## Co3VZr2 (R-3m, No. 166), neutral Va_V, 24-atom supercell
hybrid DFT (HSE06) results
density of states N(E) averaged over approximately EF ± 0.4 eV: 0.569 states/eV per atom